At the VASP (PBEsol with hybrid band edges) level, GaAs doped to 10^17.4 cm⁻³ with magnesium and grown at 600 °C with the anion chemical potential a fraction 0.5 of the way from the anion-poor to the anion-rich limit (remark: in holes, at the solubility limit) shows a log₁₀ of the upper limit on doping in cm⁻³ of 17.85.
At the r2SCAN+rVV10 level, Tl2Zn3Ga4S12 (I-4) shows a ΔEf of -0.72 eV/atom.
At the r2SCAN meta-GGA level, CaNi3 (#166) shows a magnetization M of 0.26 μB per atom.
At the GGA-PBEsol level, the Al3InAs2Sb2/GaSb heterostructure with a cation-first interface and +0% strain in GaSb shows a magnitude of the barrier strain of 1.64 %.
According to r2SCAN meta-GGA, Pd2In3Sn (#20) has a calculated density of 8.77 g/cm^3, an energy above the lowest-energy combination of other phases of 18 meV per atom, a cohesive energy of 3.54 eV/atom and a DOS(EF) of 0.37 per eV per atom.
At the DFT code (PBEsol) level, SiC: 4H-SiC with 3 C added and 1 Si removed, structure af63c3 shows a total energy change from the initial state of -4.39 eV.
According to r2SCAN meta-GGA, LiY2BCl2 (#164) has a calculated density of 3.63 g/cm^3, an energy above the lowest-energy combination of other phases of 63 meV per atom, a cohesive energy of 4.53 eV/atom and a DOS(EF) of 0.17 per eV per atom.
According to r2SCAN meta-GGA, A15 Mo3Be(1 0 0) has a surface energy σ of 3.02 J m-2.
At the r2SCAN meta-GGA level, Pb2LaF7 (I4) shows a cell volume per atom of 15.7 Å^3/atom.
At the GGA-PBE level, Th5Ge2S3(0 0 1) (#139) shows a work function φ of 2.26 eV.
At the r2SCAN+rVV10 level, Hg2Cd3Cl10 (R-3m) shows a cell volume per atom of 31.9 Å^3/atom.
At the r2SCAN+rVV10 level, AgGaTeS (#9) shows a cell volume per atom of 25.3 Å^3/atom.